First-principles data

clean (101) face of TiO<sub>2</sub> in the anatase structure, surface Ti atom (bonded to 5 O, and to Cl of the adsorbate; 0.8 Å below the adsorbate-free surface's top heavy atom) beside intact adsorbed Si2Cl6, coverage 0.86 per nm² by HSE06 ΔSCF on r²SCAN+rVV10 geometries (remark: its lab check passed, but had no case like this; at best metastable, as a reacted form is lower; less sure for a transition metal in a compound) => XPS chemical shift of Ti 2p3/2 from the substrate component -0.18 eV
pristine TiN (100) facet, surface Ti atom (bonded to 5 N, and to N of the adsorbate; level with the adsorbate-free surface's top heavy atom; one of 3 alike) beside the adsorbed product of the step ZrCp(NMe2)3 → Zr(C5H5)(NMe2)2* + NMe2*, coverage 0.86 per nm² by RPBE ΔSCF on r²SCAN+rVV10 geometries (remark: its lab check passed, but had no case like this; the program warned about the relaxation's electronic state; the product may have lower forms) => XPS chemical shift of Ti 2p3/2 from the substrate component 0.07 eV
bare, unpassivated (001) surface of the C54 polymorph of TiSi<sub>2</sub>, surface Ti atom (bonded to H and 7 Si, and to B of the adsorbate; level with the adsorbate-free surface's top heavy atom) beside intact adsorbed BH3, coverage 0.64 per nm² by PBEsol ΔSCF on r²SCAN+rVV10 geometries (remark: its lab check passed, but had no case like this; the thin slab distorts; the surface is metastable, as it has a lower form; a bond of the surface opens) => XPS chemical shift of Ti 2p3/2 from the substrate component 0.50 eV